r2SCAN predicts that C replacing N at the Σ5 [001] tilt boundary with symmetric (210) boundary planes in NaCl-structure TiN (solute at the N site with the most free volume, 1 atom per 0.80 nm²) (remark: not checked against measurements) has an impurity segregation energy with respect to a substitutional lattice site in bulk TiN (negative if bound) of 0.19 eV.